According to r²SCAN, Li2CdTe2 [P2_1/m] (under an applied pressure of 1.5 GPa) has a longest Te–X distance (X = first-shell neighbor) of 3.345 Å and a relative change in volume ΔV/V_0 of -7.266 %.